{"formula": "potassium zinc iodide (KZn2I5)", "sg": "#5", "xc": "r2SCAN", "net spin moment [Bohr magnetons per atom]": 0.0}
{"formula": "scandium magnesium hydride (Sc3MgH4)", "sg": "#123", "xc": "PBE", "net spin moment [Bohr magnetons per atom]": 0.0}